Crystal & Symmetry & Theory & Remark & K0 [GPa] & measured \\
\hline
Be & P63/mmc & MS2 & - & 127 & bulk modulus = 119 GPa (isothermal) \\
beryl (Be3Al2Si6O18) & - & PET-MAD, Reuss's bound at 300 K, on a structure that the potential relaxed and DFT didn't & - & 172 & bulk modulus = 176 GPa (beryl, single crystal, 298 K, adiabatic) \\
rutile cobalt difluoride & - & r2SCAN+D3 & D3 may have made this false & 121 & bulk modulus = 110.41 GPa (rutile, 298 K, adiabatic, Hill average from single-crystal elastic constants, ultrasonic pulse) \\
zircon-type ZrSiO4 & - & r2SCANh & - & 233 & bulk modulus = 227.9 GPa (zircon, single crystal, 298 K, adiabatic, nonmetamict) \\